First-principles data

Q: What does PBEsol ΔSCF on r2SCAN+rVV10 geometries give for a C atom (bonded to 3 H and Al; one of 3 alike) of intact adsorbed AlMe3 on a-SiO₂ with CH₃ bonded to surface Si at 4.1 groups/nm² (at a coverage of 0.69/nm²) (remark: not checked against measurements; one small patch, and a learned potential made the glass; at best metastable, as a reacted form is lower)?
A: The core-level C 1s binding-energy shift (relative to C bonded to 3 H and Al in gaseous AlMe3) is -1.87 eV.